{"compound": "Mg4SSeTe2", "space_group": "#25", "method": "PBEsol", "unit cell dimension a [Å]": 4.335, "unit-cell edge length b [Å]": 8.685, "lattice constant c [Å]": 6.058, "volumetric mass density [g/cm^3]": 3.374, "mean nearest-neighbour distance [Å]": 2.580}
{"compound": "GaScYN3", "space_group": "#44", "method": "PBEsol", "unit cell dimension a [Å]": 3.196, "unit-cell edge length b [Å]": 4.663, "lattice constant c [Å]": 9.493, "volumetric mass density [g/cm^3]": 5.766, "mean nearest-neighbour distance [Å]": 2.193}
{"compound": "W3TaS8", "space_group": "#25", "system": "at 8 GPa", "method": "r2SCAN+D3(BJ)", "unit cell dimension a [Å]": 3.148, "unit-cell edge length b [Å]": 11.50, "lattice constant c [Å]": 5.458, "volumetric mass density [g/cm^3]": 8.314, "mean nearest-neighbour distance [Å]": 2.390, "minimum first-shell distance around S [Å]": 2.387}
{"compound": "Ni6GeSi", "space_group": "#123", "system": "+2% uniaxial strain along [001]", "method": "PBE", "unit cell dimension a [Å]": 3.520, "lattice constant c [Å]": 7.228, "volumetric mass density [g/cm^3]": 8.397, "mean nearest-neighbour distance [Å]": 2.486, "minimum first-shell distance around Si [Å]": 2.485, "longest Si–X distance (X = first-shell neighbor) [Å]": 2.489}
{"compound": "VBaO2S", "space_group": "#25", "method": "PBEsol", "unit cell dimension a [Å]": 3.737, "unit-cell edge length b [Å]": 4.494, "lattice constant c [Å]": 5.041, "volumetric mass density [g/cm^3]": 4.948, "mean nearest-neighbour distance [Å]": 2.125, "minimum first-shell distance around S [Å]": 2.342}
{"compound": "Ni6BSi2", "space_group": "#189", "system": "-0.5% biaxial strain in the (0001) plane", "method": "PBE", "unit cell dimension a [Å]": 6.104, "lattice constant c [Å]": 2.880, "volumetric mass density [g/cm^3]": 7.492, "mean nearest-neighbour distance [Å]": 2.235, "minimum first-shell distance around Ni [Å]": 2.074, "longest Ni–X distance (X = first-shell neighbor) [Å]": 2.880, "measured": "unstrained Ni6BSi2 (Fe2P type, P-62m): a = 6.105, c = 2.895 Å"}
{"compound": "YRe2SiC", "space_group": "Cmcm", "system": "+2% biaxial strain in the (001) plane", "method": "PBE", "unit cell dimension a [Å]": 4.032, "unit-cell edge length b [Å]": 11.14, "lattice constant c [Å]": 7.131, "volumetric mass density [g/cm^3]": 10.40, "mean nearest-neighbour distance [Å]": 2.221, "minimum first-shell distance around Si [Å]": 2.478}
{"compound": "Ge3Si5", "space_group": "P3m1", "system": "-1% biaxial strain in the (0001) plane", "method": "PBEsol", "unit cell dimension a [Å]": 3.855, "lattice constant c [Å]": 12.89, "volumetric mass density [g/cm^3]": 3.587, "mean nearest-neighbour distance [Å]": 2.366, "minimum first-shell distance around Ge [Å]": 2.377, "longest Ge–X distance (X = first-shell neighbor) [Å]": 2.461}
{"compound": "PtMoTe4", "space_group": "P-6m2", "system": "+1% biaxial strain in the (0001) plane", "method": "rev-vdW-DF2", "unit cell dimension a [Å]": 3.685, "lattice constant c [Å]": 13.12, "volumetric mass density [g/cm^3]": 8.626, "mean nearest-neighbour distance [Å]": 2.738, "minimum first-shell distance around Pt [Å]": 2.713, "longest Pt–X distance (X = first-shell neighbor) [Å]": 2.713}
{"compound": "wurtzite SiGe", "space_group": "#186", "system": "+2.4% biaxial strain in the (0001) plane", "method": "r2SCAN", "unit cell dimension a [Å]": 3.997, "lattice constant c [Å]": 6.417, "volumetric mass density [g/cm^3]": 3.768, "mean nearest-neighbour distance [Å]": 2.421, "minimum first-shell distance around Si [Å]": 2.421, "longest Si–X distance (X = first-shell neighbor) [Å]": 2.438}
{"compound": "AlGa2N3", "space_group": "#156", "method": "PBEsol", "unit cell dimension a [Å]": 3.158, "lattice constant c [Å]": 15.37, "volumetric mass density [g/cm^3]": 5.215, "mean nearest-neighbour distance [Å]": 1.920, "minimum first-shell distance around N [Å]": 1.896, "longest N–X distance (X = first-shell neighbor) [Å]": 1.961}
{"compound": "W2SeTe3", "space_group": "#156", "method": "rev-vdW-DF2", "unit cell dimension a [Å]": 3.475, "lattice constant c [Å]": 13.86, "volumetric mass density [g/cm^3]": 9.502, "mean nearest-neighbour distance [Å]": 2.677, "minimum first-shell distance around Te [Å]": 2.726, "longest Te–X distance (X = first-shell neighbor) [Å]": 2.735}
{"compound": "SnPbNa2O4", "space_group": "#187", "method": "PBE", "unit cell dimension a [Å]": 4.021, "lattice constant c [Å]": 9.467, "volumetric mass density [g/cm^3]": 5.460, "mean nearest-neighbour distance [Å]": 2.189, "minimum first-shell distance around Pb [Å]": 2.322, "longest Pb–X distance (X = first-shell neighbor) [Å]": 2.322}
{"compound": "Cr2Al5Sn", "space_group": "C2/m", "method": "PBE", "unit cell dimension a [Å]": 16.21, "unit-cell edge length b [Å]": 3.830, "lattice constant c [Å]": 8.286, "cell angle beta (conventional cell) [°]": 102.5}
{"compound": "NbInBa4O8", "space_group": "#12", "system": "+1% biaxial strain in the (100) plane", "method": "r2SCAN", "unit cell dimension a [Å]": 13.98, "unit-cell edge length b [Å]": 4.184, "lattice constant c [Å]": 8.444, "volumetric mass density [g/cm^3]": 6.245, "mean nearest-neighbour distance [Å]": 2.221, "minimum first-shell distance around In [Å]": 2.092}
{"compound": "Zn2GdGe", "space_group": "#62", "method": "PBE+U", "unit cell dimension a [Å]": 7.801, "unit-cell edge length b [Å]": 7.345, "lattice constant c [Å]": 5.539}